At the PBEsol level, rhombohedral Cu3 Pd3 Sb2 (space group R-3m) (at 4 GPa) shows a N(E) within ~0.2 eV of EF of 0.375 states/eV per atom.
At the PW91 level, trigonal C2 Si1 Ta1 (space group P3m1) ((0001) plane strained biaxially by +4.5%) shows a N(E) within ~0.2 eV of EF of 0.491 states/eV per atom and a Fermi velocity averaged over the Fermi surface of 3.389 10⁵ m/s.
At the RPBE level, PIrO3 (space group P4mm) (at 5 GPa) shows a N(E) within ~0.2 eV of EF of 0.506 states/eV per atom.
According to LDA (VWN), tetragonal La1 Mn1 Zn2 (space group P4/mmm) has a N(E) within ~0.2 eV of EF of 0.813 states/eV per atom, a Fermi velocity averaged over the Fermi surface of 3.439 10⁵ m/s, a spin polarization near the Fermi level of -16.51 % and a maximum local spin moment of 3.202 Bohr magnetons.